Crystal, Space group, Case, Functional, Remark, Result
A-La2O3, -, "Fe substitutional on La, total spin moment of 6 μB in the +1 charge state and 5 μB in the 0 charge state", DD-r2SCAN, such values missed their lab check, "vertical optical emission energy, conduction band to defect, charge +1 before capture 3.61 eV; E_opt (vertical), electron photoionization to the conduction band from charge 0 5.86 eV"
alpha-quartz SiO2, -, "Tc substitutional on Si, total spin moment of 4 μB in the -1 charge state and 3 μB in the -2 charge state", DD-r2SCAN, such values missed their lab check, "vertical optical emission energy, conduction band to defect, charge -1 before capture 0.43 eV; E_opt (vertical), electron photoionization to the conduction band from charge -2 2.65 eV; Eem^vert (h⁺ capture, initial q = -2) 7.93 eV; Franck-Condon photoionization energy for hole release from charge -1 10.15 eV"
diamond cubic Si, Fd-3m, "B on Si's site next to Ga on Si's site, net spin 1 μB at charge -1 and 0 μB at charge -2", DD-r2SCAN, the pair isn't bound at some charges; such values missed their lab check, "vertical optical emission energy, conduction band to defect, charge -1 before capture 0.52 eV; Franck-Condon photoionization energy for hole release from charge -1 0.63 eV"
monoclinic Ga2O3, -, "complex formed by a Ga vacancy and a F substitutional on O, Ga site: 4-fold O coordination, mean distance 1.84 Å, O site: 3-fold Ga coordination, mean distance 1.91 Å, net moment 2 μB (q = 0) and 1 μB (q = -1)", r2SCAN, such energies were too low in their lab check, "vertical optical emission energy, conduction band to defect, charge 0 before capture 1.51 eV"
4H-SiC, "P63mc, No. 186", "complex formed by a C vacancy and a P substitutional on C, hh configuration (hexagonal C site + hexagonal C site), total magnetic moment 1 μB for q = 0 and 0 μB for q = -1", r2SCAN, one charge is never the lowest (negative U); such energies were too low in their lab check, "vertical optical emission energy, conduction band to defect, charge 0 before capture 0.15 eV; E_opt (vertical), electron photoionization to the conduction band from charge -1 1.38 eV; Eem^vert (h⁺ capture, initial q = -1) 1.23 eV; Franck-Condon photoionization energy for hole release from charge 0 2.46 eV"
wurtzite GaN, "P63mc, No. 186", "complex formed by a Li substitutional on Ga and a B substitutional on Ga, total spin moment of 1 μB in the -1 charge state and 0 μB in the -2 charge state", HISS, such values missed their lab check, "vertical optical emission energy, conduction band to defect, charge -1 before capture 1.26 eV; E_opt (vertical), electron photoionization to the conduction band from charge -2 3.14 eV; Eem^vert (h⁺ capture, initial q = -2) 0.92 eV; Franck-Condon photoionization energy for hole release from charge -1 2.80 eV"
theta-Al2O3, "C2/m, No. 12", "N substitutional on O, oxygen site having 3 aluminum neighbours, mean distance 1.79 Å, excess of spin-up over spin-down worth 1 μB at charge 0 and 0 μB at charge -1, charge -1 relaxed to a metastable form", r2SCAN, such energies were too low in their lab check, "vertical optical emission energy, conduction band to defect, charge 0 before capture 1.78 eV; E_opt (vertical), electron photoionization to the conduction band from charge -1 4.32 eV; Eem^vert (h⁺ capture, initial q = -1) 1.25 eV; Franck-Condon photoionization energy for hole release from charge 0 3.79 eV"
HfZrO4, "Pc, No. 7", "Cr substitutional on Hf, total spin moment of 2 μB in the 0 charge state and 3 μB in the -1 charge state", HISS, such values missed their lab check, "vertical optical emission energy, conduction band to defect, charge 0 before capture 3.20 eV; E_opt (vertical), electron photoionization to the conduction band from charge -1 5.95 eV"
monoclinic HfO2, "P21/c, No. 14", "complex formed by an Al substitutional on Hf and an Al substitutional on Hf, total magnetic moment 1 μB for q = -1 and 0 μB for q = -2, metastable configuration at q = -2", r2SCAN, one charge is never the lowest (negative U); such energies were too low in their lab check, "vertical optical emission energy, conduction band to defect, charge -1 before capture 2.36 eV"
w-AlN, -, "complex formed by an Al vacancy and a Ca substitutional on Al, total spin moment of 0 μB in the 0 charge state and 1 μB in the -1 charge state", r2SCAN, a lower electronic state was found; the spin is unsure; such energies were too low in their lab check, "vertical optical emission energy, conduction band to defect, charge 0 before capture 2.41 eV; E_opt (vertical), electron photoionization to the conduction band from charge -1 4.27 eV; Eem^vert (h⁺ capture, initial q = -1) 0.63 eV; Franck-Condon photoionization energy for hole release from charge 0 2.49 eV"
β-Si3N4, "P63/m, No. 176", "complex formed by the O interstitial and a P substitutional on Si, total magnetic moment 1 μB for q = -2 and 0 μB for q = -3, metastable configuration at q = -2", HISS, it has rearranged away from the named sites; one charge is never the lowest (negative U); such values missed their lab check, "vertical optical emission energy, conduction band to defect, charge -2 before capture 1.34 eV; E_opt (vertical), electron photoionization to the conduction band from charge -3 4.12 eV; Eem^vert (h⁺ capture, initial q = -3) 2.51 eV; Franck-Condon photoionization energy for hole release from charge -2 5.29 eV"
monoclinic ZrO2, -, "C substitutional on O, 3-coordinate O site, mean O–Zr bond length 2.09 Å, spin-only moments 0 μB (charge +4) and 1 μB (charge +3)", r2SCAN, it has rearranged away from the named sites; the host also self-traps holes; such energies were too low in their lab check, "Eem^vert (h⁺ capture, initial q = +3) 0.62 eV; Franck-Condon photoionization energy for hole release from charge +4 2.89 eV"
rutile TiO2, "P42/mnm, No. 136", "W substitutional on Ti, total spin moment of 0 μB in the +2 charge state and 1 μB in the +1 charge state", HSE06, depends on the cell's size; the host also self-traps holes; such energies were too low in their lab check, "Eem^vert (h⁺ capture, initial q = +1) 2.02 eV"
zinc-blende GaAs, "F-43m, No. 216", "complex formed by an As vacancy and a Be substitutional on Ga, total magnetization 1 μB (charge +1) and 0 μB (charge 0), defect in a metastable atomic configuration at charges +1 and 0", DD-r2SCAN, one charge is never the lowest (negative U); such values missed their lab check, "vertical optical emission energy, conduction band to defect, charge +1 before capture 0.48 eV; Franck-Condon photoionization energy for hole release from charge +1 0.86 eV"
diamond-cubic Ge, -, "complex formed by a lattice vacancy and a P substitutional, total spin moment of 0 μB in the -1 charge state and 1 μB in the -2 charge state", HSE06, the spin is unsure; depends on the cell's size; such energies were too low in their lab check, "vertical optical emission energy, conduction band to defect, charge -1 before capture 0.29 eV; E_opt (vertical), electron photoionization to the conduction band from charge -2 0.43 eV; Eem^vert (h⁺ capture, initial q = -2) 0.36 eV; Franck-Condon photoionization energy for hole release from charge -1 0.50 eV"
cubic ZnSe, -, "Cr substitutional on Zn, total spin moment of 3 μB in the +1 charge state and 4 μB in the 0 charge state", DD-r2SCAN, such values missed their lab check, "vertical optical emission energy, conduction band to defect, charge +1 before capture 1.81 eV; E_opt (vertical), electron photoionization to the conduction band from charge 0 2.50 eV; Eem^vert (h⁺ capture, initial q = 0) 0.31 eV; Franck-Condon photoionization energy for hole release from charge +1 1.00 eV"
BN, F-43m, "vacancy of N, net spin 1 μB at charge +2 and 0 μB at charge +1", r2SCAN, such energies were too low in their lab check, "vertical optical emission energy, conduction band to defect, charge +2 before capture 3.93 eV; Franck-Condon photoionization energy for hole release from charge +2 1.07 eV"